Calculated properties

With DFT-PBEsol, we obtain for LaRhSb2(101) surface (P4/nmm) (thickness t = 12.0 Å) a density of states within about 0.2 eV of the Fermi level of 0.617 states/eV per atom.
With DFT-r2SCAN, we obtain for ScPtNiSn(110) surface (F-43m) (thickness t = 6.8 Å) a density of states within about 0.2 eV of the Fermi level of 0.559 states/eV per atom.